* BaCoIrP2 (I-4m2): r2SCAN volume-normalized absorption cross section of a small nanosphere in water (400–700 nm) 18 μm²/μm³, volume-normalized absorption cross section of a small nanosphere in water (700–1350 nm) 8.2 μm²/μm³